{"compound": "non-crystalline Ga-Zn oxide of metal composition Ga:Zn = 1:1", "system": "Zn atom (neighbours O at 1.81, 1.90 and 1.90 Å; nearest metal Zn at 2.92 Å; 2.35 Å from the defect) at an O vacancy (charge +2; the missing O was bonded to 1 Ga and 3 Zn; nearest metals Zn at 2.0 Å, Zn at 2.3 Å, Zn at 2.5 Å, Ga at 3.2 Å and Ga at 3.2 Å)", "method": "r2SCAN ΔSCF", "remark": "not checked against measurements; a learned potential made the glass; includes a lasting rearrangement of the glass; without the cell's charged background, about 0.2 eV higher per unit of positive charge", "core-level Zn 2p binding-energy shift (relative to its element's mean in the defect-free film) [eV]": 0.83}
{"compound": "cation-codoped polar orthorhombic Hf0.5Zr0.5O2 containing Al (12.5% of cation sites) and Ta (12.5% of cation sites)", "system": "0 GPa, Hf12Zr12Al4Ta4O64 quasirandom supercell, single configuration, single domain, 1-axis on the long axis, 3-axis on the polarization vector as defined from cubic fluorite", "method": "DFT (LDA)", "remark": "not checked against measurements", "elastic constant C11 [GPa]": 329, "elastic constant C22 [GPa]": 372, "elastic constant C33 [GPa]": 373, "elastic constant C23 [GPa]": 126, "elastic constant C13 [GPa]": 91, "elastic constant C12 [GPa]": 124}